Calculated properties

RPBE ΔSCF on r2SCAN+rVV10 geometries run on bare Mo(110) surface, surface Mo atom (bonded to 10 Mo, and to Cl of the adsorbate; level with the adsorbate-free surface's top heavy atom; one of 8 alike) beside reacted MoCl5 (split into ClMo (on Mo) and 4 × Cl (on Mo)), adsorbed at a surface density of 0.89 × 10¹⁴ per cm² (remark: its lab check passed, but had no case like this; other products may be lower) finished: Mo 3d5/2 core-level binding energy relative to EF (calibrated against one experimental peak) = 227.63 eV, Mo 3d5/2 relative binding energy (substrate line set to zero) = -0.27 eV